DFT results

Ti₆In₂N in P4/mmm | PET-OMat-S (machine-learned potential) | frequency of the lowest Γ-point optical mode (negative values denote imaginary frequencies) 109.2 cm-1
Mn₄ZnGaN₂ in P-6m2 | PET-OMat-S (machine-learned potential) | frequency of the lowest Γ-point optical mode (negative values denote imaginary frequencies) 77.66 cm-1
MnAu₅Ag₂ in I4/mmm | DFT (PBEsol) | frequency of the lowest Γ-point optical mode (negative values denote imaginary frequencies) 58.90 cm-1
W₄SO₇ in R3 | PET-OMat-S (machine-learned potential) | frequency of the lowest Γ-point optical mode (negative values denote imaginary frequencies) 110.0 cm-1
L12 TiPd₃ in Pm-3m, under biaxial strain of +1.2% in the (111) plane | DFT (PBEsol) | frequency of the lowest Γ-point optical mode (negative values denote imaginary frequencies) 133.8 cm-1
InGa4Sb5 in Imm2 | PET-OMat-S (machine-learned potential) | frequency of the lowest Γ-point optical mode (negative values denote imaginary frequencies) 37.51 cm-1
Sn₃Pb₃Se₅Te in P4mm | PET-OMAD-S (machine-learned potential) | frequency of the lowest Γ-point optical mode (negative values denote imaginary frequencies) -44.24 cm-1
V₄CrIr₅ in P4/mmm | MACE-MPA-0 (machine-learned potential) | frequency of the lowest Γ-point optical mode (negative values denote imaginary frequencies) 43.70 cm-1